Q: What does r²SCAN-D4//ωB97X-D3(BJ) give for gaseous MoF5(OH) (name: pentafluoro(hydroxo)molybdenum) (remark: not checked against measurements)?
A: The vertical ionisation energy (VIE) is 13.11 eV, the adiabatic IE is 11.65 eV, the electron affinity (vertical) is 2.48 eV, the adiabatic electron affinity (EA_a) is 3.28 eV and the vertical electron detachment energy of the anion is 3.64 eV.

Task: estimate the r²SCAN result for the clean, flat bcc Mo(110) surface (cell cross-section parallel to the surface: 112 Å²) (remark: not checked against measurements).
Answer: fraction of reflected electrons with conserved in-plane wavevector 1 and share of reflected electrons that change band 0.07

Q: What does LAK ΔSCF on r²SCAN geometries give for a-In–Ga–Zn–O with cation ratio In:Ga:Zn = 10:1:1 (pristine structure) (remark: such values missed their lab check; a learned potential made the glass)?
A: The change in the mean binding-energy difference O 1s less Ga 2p (relative to crystalline β-Ga2O3, mean over 4 quenched samples) is -0.43 eV, the change in the mean binding-energy difference O 1s less Ga 2p (relative to crystalline β-Ga2O3, lowest of 4 quenched samples) is -0.52 eV, the change in the mean binding-energy difference O 1s less Ga 2p (relative to crystalline β-Ga2O3, highest of 4 quenched samples) is -0.33 eV, the 1σ of Δ⟨EB(O 1s) − EB(Ga 2p)⟩ over 4 quenched samples is 0.09 eV, the change in the mean binding-energy difference O 1s less In 3d (relative to crystalline In2O3, mean over 4 quenched samples) is -0.10 eV and the change in the mean binding-energy difference O 1s less In 3d (relative to crystalline In2O3, lowest of 4 quenched samples) is -0.15 eV.

Q: What does r²SCAN on r²SCAN+rVV10 geometries give for an O atom (in C2H3O; bonded to C, and to Ir of the surface) of reacted acetic acid (split into C2H3O (on Ir and O) and OH (on Ir)) on (2×2)-O_fcc/Ir(111) at θ_O = 0.25 (coverage = 0.98/nm2) (remark: other products may be lower)?
A: The ground-state q_Bader(O) is -1.11 e, the final-state Bader charge of O, including the core-hole charge is -0.70 e and the Bader electrons gained by the adsorbate upon core-hole creation (overestimates the charge transfer) is 0.61.

Q: What does r²SCAN-D4//ωB97X-D3(BJ) give for the gas-phase dissociative ionization e⁻ + SiMe3Br → SiMe3 + Br⁺ + 2 e⁻ (remark: not checked against measurements)?
A: The 0 K thermochemical threshold energy is 16.06 eV.

Q: What does r²SCAN-D4//ωB97X-D3(BJ) give for the homogeneous gas reaction AlCl3 + SiCl3 → AlCl2 + SiCl4 (abstraction route)?
A: The enthalpy of reaction at 298 K is 30.8 kJ mol⁻¹.

Q: What does r²SCAN+rVV10//rev-vdW-DF2 give for the F-transfer step from adsorbed SiHF to the W(110) surface, SiHF* → SiH* + F* (remark: not checked against measurements)?
A: The surface reaction energy ΔE, each adsorbate in its own cell is 0.19 eV.

Q: What does HSE06 (partly with r²SCAN force constants) + T-matrix and Boltzmann transport give for arsenic at the oxygen position in m-hafnium dioxide (O site with CN = 3, As off-center, q = -1, excl. free-carrier scattering, direction-averaged) (remark: the same calculation in r2SCAN missed its lab check on dopants that give free carriers; the defect's scattering is probably a little low; the host's anharmonic force constants fit less well than usual)?
A: The κ_lat(300 K) at a defect concentration of 1×10¹⁷ cm⁻³ is 13.0 W/(m K), the 300 K lattice thermal conductivity at a defect density of 1E18 cm-3 is 13.0 W/(m K), the κL at 300 K with 1 × 10¹⁹ defects/cm³ is 12.4 W/(m K), the lattice heat conductivity for 1 × 10²⁰ defects per cubic centimetre at 300 K is 9.39 W/(m K) and the κph (T = 300 K, n_def = 1 × 10²¹ cm⁻³) is 4.57 W/(m K).